DFT results

Ca3Pd4Ga7 (No. 12) / DFT (r2SCAN) / Im ε_inter at ħω = 3 eV: 8.0 / Im ε_inter at ħω = 5 eV: 5.3
Ca2Ag (No. 12) / DFT (r2SCAN) / Im ε_inter at ħω = 3 eV: 2.1 / Im ε_inter at ħω = 5 eV: 2.6
Ti4AlSnN2 (P-6m2) / DFT (r2SCAN) / Im ε_inter at ħω = 3 eV: 13 / Im ε_inter at ħω = 5 eV: 12
Y2NiGa8 (No. 123) / DFT (r2SCAN) / Im ε_inter at ħω = 0.5 eV: 77 / Im ε_inter at ħω = 0.75 eV: 54 / Im ε_inter at ħω = 1 eV: 41 / Im ε_inter at ħω = 1.25 eV: 33 / Im ε_inter at ħω = 1.5 eV: 31 / Im ε_inter at ħω = 2 eV: 29
Ba2NiPd3Sb4 (P-4m2) / DFT (r2SCAN) / Im ε_inter at ħω = 3 eV: 7.6 / Im ε_inter at ħω = 5 eV: 8.4
In4PbBi3 (No. 140) / r2SCAN+rVV10 / Im ε_inter at ħω = 0.5 eV: 151 / Im ε_inter at ħω = 0.75 eV: 130 / Im ε_inter at ħω = 1 eV: 103 / Im ε_inter at ħω = 1.25 eV: 77 / Im ε_inter at ħω = 1.5 eV: 59 / Im ε_inter at ħω = 2 eV: 30
WMo4Si3 (No. 140) / DFT (r2SCAN) / Im ε_inter at ħω = 0.5 eV: 96 / Im ε_inter at ħω = 0.75 eV: 69 / Im ε_inter at ħω = 1 eV: 64 / Im ε_inter at ħω = 1.25 eV: 42 / Im ε_inter at ħω = 1.5 eV: 31 / Im ε_inter at ħω = 2 eV: 20
ScTiTe4 (No. 10) / r2SCAN+rVV10 / Im ε_inter at ħω = 3 eV: 7.9 / Im ε_inter at ħω = 5 eV: 6.5